First-principles data

DFT (r2SCAN) predicts that LaFe<sub>2</sub>Ge<sub>2</sub>(104) (I4/mmm, no. 139) has a surface energy of 1.19 J/m².
DFT (r2SCAN) predicts that YSi5 (R-3m) has a formation energy of -0.27 eV per atom.